Computed values

Sc2GaAlN4 (P4/mmm), at 5 GPa | HSE06 hybrid DFT | calculated smallest direct gap: 1.905 eV
RbIn4I5 (I4/m), +2.25% biaxial (001) strain at constant perpendicular cell length | PBE0+SOC | calculated smallest direct gap: 3.148 eV | energy relative to the unstrained cell: 4.383 meV/atom | mean in-plane stress, positive in tension: 0.627 GPa
Sr2SnI6 (C2/m) | r2SCAN50 | calculated smallest direct gap: 5.319 eV
Be6S5O (P31m) | DD-r2SCANH | calculated smallest direct gap: 5.447 eV
Zr2SiGeO8 (I-4m2) | DFT-LDA | calculated smallest direct gap: 5.028 eV
Al2Se3 (aluminum selenide) (P3m1) | DD-RSH-CAM | calculated smallest direct gap: 2.952 eV [experiment: Al2Se3 (defect wurtzite, P63mc): band gap = 3.1 eV (300 K)]
CdGaAsS (R3m), +1% biaxial strain parallel to (0001) | HSE12 | calculated smallest direct gap: 1.633 eV
RbIBr2 (rubidium dibromoiodide) (R-3m) | GGA-PBEsol | calculated smallest direct gap: 2.090 eV
MgBe2Zn2S5 (R3m) | GW (G0W0@r2SCAN) | calculated smallest direct gap: 4.423 eV
ScGaAl2N4 (Cm) | TASK | calculated smallest direct gap: 4.643 eV
SrAgAsO4 (Cmcm), lattice fixed to that of CaAgAsO4 | MN12-SX | calculated smallest direct gap: 4.051 eV
GeBiF5 (C2/c) | sX-LDA | calculated smallest direct gap: 3.897 eV
Sn3Zn2SeSTe3 (Cm) | optB88-vdW | calculated smallest direct gap: 0.733 eV
Pb5S2Se3 (R-3m) | r2SCAN meta-GGA | calculated smallest direct gap: 0.654 eV
SnO2 (Pbca), +1.5% biaxial strain in the (001) plane | GGA-PBEsol | calculated smallest direct gap: 0.611 eV [experiment: SnO2 (P42/mnm): band gap = 3.6 eV (n-type)]
ScKSe2 (R3m) | optB88-vdW | calculated smallest direct gap: 1.585 eV